When LiGeNbO5 [Pnma] is calculated with DFT-PBE, the longest center-to-vertex distance in the O coordination polyhedron is 1.907 angstrom.